## GaZnSe2 (Pm)
r2SCAN+rVV10 results
formation energy: -0.64 eV/atom

## Pd7Ir4Mn9 (P4/m)
r2SCAN results
formation energy: -0.43 eV/atom

## RbKAgO4N (P2)
r2SCAN results
formation energy: -0.93 eV/atom

## Cu2Ga5O2N (Cc)
r2SCAN results
formation energy: -0.83 eV/atom

## Mg5I2O12 (R-3)
r2SCAN results
formation energy: -1.76 eV/atom

## IrScBiO6 (P2_12_12_1)
r2SCAN+rVV10 results
formation energy: -1.76 eV/atom

## Cu4AuPO4 (P4/nmm)
r2SCAN+rVV10 results
formation energy: -0.87 eV/atom

## Mg2CO3F2 (C2/c)
r2SCAN+U results
formation energy: -2.87 eV/atom

## ScPdTe3 (P3), no spin
r2SCAN+rVV10 results
formation energy: -0.88 eV/atom

## Mg2Ni6Si5 (Pm-3)
r2SCAN results
formation energy: -0.47 eV/atom

## Cr4AlSe8 (F-43m)
r2SCAN results
formation energy: -0.84 eV/atom

## Mn3FeS4 (Pmn21)
r2SCAN results
formation energy: -0.95 eV/atom

## GaBi3Se6 (P2_1/m)
r2SCAN+rVV10 results
formation energy: -0.45 eV/atom

## Cu3O2 (Cmmm)
r2SCAN+U results
formation energy: -0.61 eV/atom

## Ti2CoY2N5 (P-1)
r2SCAN results
formation energy: -1.54 eV/atom

## Zn3PdMn2 (P4/mmm)
r2SCAN results
formation energy: -0.26 eV/atom

## ZnSr2SeO6 (R-3m)
r2SCAN results
formation energy: -1.97 eV/atom

## LuScVFe3 (Cmc21)
r2SCAN results
formation energy: -0.10 eV/atom

## TiGa3S6 (P-31m)
r2SCAN+rVV10 results
formation energy: -1.00 eV/atom

## GaSc2Sr2BaLiAs2O5 (Imma)
r2SCAN results
formation energy: -2.64 eV/atom

## C15 Ni2Y
r2SCAN results
formation energy: -0.37 eV/atom

## Sc3LaSi3 (P-1)
r2SCAN results
formation energy: -0.80 eV/atom

## AlFeRu2 (P4/mmm)
r2SCAN results
formation energy: -0.35 eV/atom

## BiAuW5 (I4/mmm)
r2SCAN results
formation energy: 0.20 eV/atom

## NbCr2O6 (Fdd2)
r2SCAN+U results
formation energy: -2.51 eV/atom

## AgMgBa4Si2 (I4/mcm)
r2SCAN results
formation energy: -0.31 eV/atom

## CuNbO4 (Imma)
r2SCAN results
formation energy: -1.84 eV/atom

## MoScO2 (P-1), no spin
r2SCAN results
formation energy: -2.58 eV/atom

## BiSi2Se6 (P-1)
r2SCAN+rVV10 results
formation energy: -0.41 eV/atom

## Zn4Mn4Ba3As4Te5 (P-4m2)
r2SCAN+rVV10 results
formation energy: -0.90 eV/atom

## HfGa5O3 (P2_1/c), no spin
r2SCAN results
formation energy: -1.59 eV/atom

## Al2Ag3La3 (Pmm2)
r2SCAN results
formation energy: -0.36 eV/atom